First-principles data

| formula | symmetry | system | functional | remark | result |
|---|---|---|---|---|---|
| isolated Ru adatom at the A step of stepped Ru(0001), the step having a square microfacet and Zn in every third edge site | - | - | transition-state theory on RPBE with PBEsol's prefactor | the same calculation in r2SCAN+rVV10 missed its lab check on barriers; the adatom is metastable, as it's lower once it enters or rearranges the surface; the added element's arrangement is assumed; the prefactor is assumed, and may be tenfold off | rate per path of descending the step by exchange (25 °C) 15000 s⁻¹; rate per path of descending the step by exchange (100 °C) 720000 s⁻¹; rate per path of descending the step by exchange (250 °C) 5.8e+07 s⁻¹; rate per path of descending the step by exchange (400 °C) 6.7e+08 s⁻¹ |
| amorphous HfO2 with 6.7 OH/nm² | - | reaction O-[C3H9Si]* + Hf(NMe2)4 → O-Hf(NMe2)3* + [C3H9Si]NMe2 (Hf(NMe2)4 = tetrakis(dimethylamido)hafnium) at a full inhibitor layer of (dimethylamino)trimethylsilane (bound by SiMe3(NMe2) + H* → SiC3H9* + C2H7N; 2.5 per nm²), 1.19 nm² supercell, gas pressure 10 Pa | transition-state theory on r²SCAN+rVV10 | not checked against measurements; an unconfirmed saddle; one patch of a glass that a learned potential made; other bonds change too; with estimated vibrations | log10 of the net rate per site in s⁻¹, ignoring competing reactions (150 °C) -16.5; log10 of the net rate per site in s⁻¹, ignoring competing reactions (250 °C) -14.4; log10 of the net rate per site in s⁻¹, ignoring competing reactions (350 °C) -12.9 |
| gas-phase reaction [Ba(NMe2)2]2 → 2 Ba(NMe2)2 | - | - | ωB97M-V//PBE0-D3(BJ) | not checked against measurements | dissociation enthalpy at 298 K 227.3 kJ/mol; Gibbs energy of reaction at 298 K and 1 bar 168 kJ/mol; Gibbs energy of reaction at 500 K and 1 bar 129 kJ/mol; Gibbs energy of reaction at 700 K and 1 bar 91 kJ/mol |
| 4H-SiC | P63mc | Cl on C's site next to interstitial H, 4H polytype, charge +2, on the C site with 4 Si at 1.89 Å, atom: Si with 1 H at 1.46 Å, 3 C at 1.84 to 1.85 Å, 1 Cl at 2.49 Å and 2 Si at 2.62 to 2.63 Å, 1.5 Å from the defect | PBEsol ΔSCF on r²SCAN geometries | such values missed their lab check; the frozen core may make Si's shifts 10 to 20% too large | core-level Si 2p binding-energy shift (relative to the same site in the perfect crystal) 0.41 eV; core-level Si 2p binding-energy shift (relative to the mean over Si's sites in the perfect crystal) 0.43 eV |
| OSG network (SiCOH) of composition Si30C10O55H30 with a third as many CH3 groups as silicon atoms | - | reaction Si-CH3 + H2O → Si-OH + CH4 of one molecule with one Si-CH3 bond, scissile bond of 1.83 Å chosen to give a low-energy transition structure, attacked Si center bearing 3 O and 1 C, departing C bearing 3 H and 1 Si, angled 109°, 111° and 113° from that bond | transition-state theory on r²SCAN+rVV10 | not checked against measurements; the glass is a bond-switching model; may be several orders of magnitude too high; no tunnelling or back reaction | log10 of the rate constant in s⁻¹ (once the molecule is beside the bond, 25 °C) -16.9; log10 of the rate per bond in s⁻¹ (in equilibrium with the gas at 1 bar, 25 °C) -18.3 |
| Mo(100) surface carrying 7.6 adsorbed chlorine atoms per nm², with no termination before adsorption | - | reaction Cl(g) → Cl(surface), surface unit cell of 0.79 nm² | r²SCAN+rVV10 | this method missed its lab check; r2SCAN+rVV10's magnetism here may be an artefact | mean reaction energy (from zero up to this coverage) -4.59 eV |
| clean (0001) face of Al2O3 in the alpha phase | - | N atom (bonded to 3 Si, and to Al of the surface) of intact adsorbed trisilylamine, surface concentration Γ = 0.73 nm⁻² | PBEsol ΔSCF on r²SCAN+rVV10 geometries | not checked against measurements; at best metastable, as a reacted form is lower | core-level N 1s binding-energy shift (relative to N bonded to 3 Si in gaseous SiH3(NSi2H6)) -0.76 eV |
| amorphous InGaZnO4 with a low mass density of 5.24 g cm⁻³ | - | H atom (neighbours Ga at 1.65 Å (which has 3 O), Zn at 1.94 Å (3 O); nearest O at 2.58 and 2.74 Å) at an O vacancy holding one H (charge 0; as H on metal; the missing O was bonded to 1 In, 1 Ga and 1 Zn; nearest metals Ga at 1.9 Å, Zn at 2.3 Å, In at 2.3 Å, Zn at 2.7 Å and In at 3.2 Å) | LAK on r²SCAN geometries | not checked against measurements; a learned potential made the glass; it may ionize in a larger cell; this form is never the stable one in HSE06 | isotropic ¹H hyperfine coupling 43.9 MHz; principal ¹H hyperfine value (smallest in size) 40.8 MHz; principal ¹H hyperfine value (middle in size) 42.3 MHz; principal ¹H hyperfine value (largest in size) 48.6 MHz |
| N on O's site in amorphous In-Ga-Zn oxide (In:Ga:Zn = 1:2:1) | - | at an O site originally bonded to Ga at 1.84 Å, Zn at 1.88 Å, Ga at 1.88 Å, Fermi level at the conduction band minimum, against ½N2 and ½O2 | r²SCAN | a learned potential made the glass; not checked against measurements, and a related check on crystals missed; one site in one model; may include the glass's own relaxation | formation energy (charge +1) 4.42 eV; formation energy (charge -1) 3.69 eV |
| Al(CH3)3 + TaCl5 → Al(CH3)3Cl + TaCl4 reaction with all species adsorbed on Al-terminated Al3Ta(110) | - | - | harmonic transition-state theory on rev-vdW-DF2 | this method missed its lab check on barriers; further bonds break past the saddle | log10 of the forward rate constant in s⁻¹ (200 °C, per site at unit coverages) 6.1; log10 of the forward rate constant in s⁻¹ (300 °C, per site at unit coverages) 7.1; log10 of the forward rate constant in s⁻¹ (400 °C, per site at unit coverages) 7.8 |
| the gas-phase dissociative ionization e⁻ + MoO2MeCl → Mo(O)MeCl⁺ + O + 2 e⁻ | - | - | CCSD(T)//ωB97X-D3(BJ) | not checked against measurements; some of this molecule's thresholds have a large triples correction | thermochemical threshold energy at 0 K 14.92 eV |
| the aqueous conversion of [Y(HPO4)(H2O)8]⁺ (capped square antiprismatic, singlet, ligand bound by 1 phosphoryl O, protonated at phosphoryl O) to [Y(HPO4)(H2O)7]⁺ (square antiprismatic, singlet, ligand bound by 1 phosphoryl O, protonated at phosphoryl O) | - | balanced by liquid water; ligand, in any protonation state: phosphate | ωB97M-V/SMD//B3LYP-D4 with no outer waters | not checked against measurements | standard Gibbs energy change at 25 °C -7.6 kJ/mol |
| polar Pca2₁ Hf0.5Zr0.5O2 with cation-site fractions of 6.25% Y and 6.25% Ta | - | (001) epitaxial film, +2% biaxial strain, alloy modeled by one Hf14Zr14Y2Ta2O64 SQS | r²SCAN+rVV10 | not checked against measurements | lattice constant a 5.361 Å; lattice constant b 5.151 Å; lattice constant c 5.017 Å |
| interstitial H in non-crystalline Ga-Zn oxide of metal ratio Ga:Zn = 5:1 | - | averaged across sites | r²SCAN | a learned potential made the glass; not checked against measurements; the RPA puts such levels lower in energy | transition level below conduction band (+1/-1, counting only the hydride at -1) -0.48 eV |
| alpha-quartz SiO2 | P3221 | C on O's site next to Hf on Si's site, charge +1, C1 symmetry, local vibrational mode: the only one, mainly a stretch of O-C | r²SCAN | its lab check passed, but had no case like this | isotope shift of the harmonic wavenumber (¹³C in place of ¹²C at the defect's C) -28.8 cm-1; isotope shift of the harmonic wavenumber (¹⁸O in place of ¹⁶O at an O 1.37 Å from the defect's C) -21.4 cm-1 |
| reaction AlH(N(CH3)3)* → AlH* + N(CH3)3* on Al-terminated θ-CuAl2(001) | - | - | harmonic transition-state theory on rev-vdW-DF2 | this method missed its lab check on barriers | log10 of the forward rate constant in s⁻¹ (200 °C) 8.1; log10 of the forward rate constant in s⁻¹ (300 °C) 9.0; log10 of the forward rate constant in s⁻¹ (400 °C) 9.7; log10 of the backward rate constant in s⁻¹ (300 °C, per site at unit coverages) 8.7 |
| aqueous-phase Si–O bond scission in the SiO2 cluster model Si(OSiH3)2F-OSiH3 by HF in the presence of HCl | - | 3 more waters included explicitly, 1 mol dm⁻³ etchant with its components already associated, proceeds associatively | PBE0-D3(BJ)/SMD//B3LYP-D4 | this method missed its lab check | Gibbs energy barrier at 25 °C (largest rise from the reactants or any minimum reached first) 68.1 kJ/mol; log10 of the Eyring rate per bond in s⁻¹ (25 °C, 1 mol/L of preassociated etchant) 0.9 |
| surface decomposition of MoOBr3* to MoOBr2* + Br* on the Si termination of Mo3Si(110) | - | - | harmonic transition-state theory on r²SCAN+rVV10//rev-vdW-DF2 | the same calculation in rev-vdW-DF2 missed its lab check on barriers; no saddle, as the path falls straight to the products | log10 of the forward rate constant in s⁻¹ (200 °C) 12.4; log10 of the forward rate constant in s⁻¹ (300 °C) 12.5; log10 of the forward rate constant in s⁻¹ (400 °C) 12.6; log10 of the backward rate constant in s⁻¹ (300 °C, per site at unit coverages) 10.0 |
| otherwise hydrogen-terminated Si(001) 2x1 surface | - | reaction AsH3(g) → AsH2* + H* (dissociative adsorption) at the two atoms of one dimer (bare Si and bare Si), surface cell area 2.36 nm² | rev-vdW-DF2//r²SCAN+rVV10 | r2SCAN+rVV10 missed its lab check on barriers | activation barrier (from the adsorbed state) 0.46 eV; transition-state energy (relative to the separated reactants) -0.25 eV; reverse barrier 2.16 eV |
| amorphous Si3N4 with 4.3 F and 4.3 NH per nm² | - | reaction HfCp(NMe2)3 → Hf(C5H5)(NMe2)2* + NMe2* (opening one of the surface's Si-N bonds; HfCp(NMe2)3 = (cyclopentadienyl)tris(dimethylamido)hafnium), 1.16 nm² cell | ωB97M-V//r²SCAN+rVV10 | not checked against measurements; its edge-sharing tetrahedra may be unusually reactive; one patch of a glass that a learned potential made; the slab has a lower form | reaction energy (from the separated reactants to the adsorbed products) -1.27 eV |
| the aqueous cleavage of the Ga-O bond of Ga(OH)2(H2O)-OSn(OH)3 (a cluster model of an oxide of In, Ga, Zn or Sn, such as IGZO or ITO) by HF2⁻ | - | 3 further explicit waters, etchant at 1 mol/L, a path on which the metal first binds the new group | ωB97M-V/C-PCM//B3LYP-D4 | this method missed its lab check; the metal has fewer neighbors than in many solids, so may react far more easily than its film; the metal may hold too few waters; ωB97M-V's barriers on metals are below measured ones; forms with a further bridge, which can be much lower, were left out | Gibbs energy barrier at 25 °C (largest rise from the reactants or any minimum reached first) 20.9 kJ/mol; log10 of the Eyring rate per bond in s⁻¹ (25 °C, 1 mol/L of etchant) 9.1 |
| neutral loss of NH2 on electron ionization of gaseous YBr2(NH2) (products: YBr2⁺ + NH2 + 2 e⁻) | - | - | PBE0-D3(BJ)//ωB97X-D3(BJ) | not checked against measurements | thermochemical threshold energy at 0 K 10.76 eV |
| triclinic HfZrO4 | #2 | Ga incorporated on the Zr sublattice (Ga_Zr), alloy with an ordered atomic arrangement | r²SCAN with HSE06 band edges | a charge may not be stable; the carriers may be the host's own; the host's gap may be too narrow; this method missed its lab check | transition level above valence band (-2/-3) 5.30 eV; transition level below conduction band (-2/-3) 0.08 eV |
| the 180° domain wall on (100) in polar orthorhombic (Pca21) ZrO2 | - | with the tetragonal pattern reversed and the polar layers in register, at -1% biaxial strain across the polar axis | r²SCAN+rVV10 | - | mean bond length of Zr (inside a domain) 2.151 Å; mean bond length of Zr (at the wall) 2.163 Å; mean bond length of Zr (at the moving wall's transition state) 2.153 Å |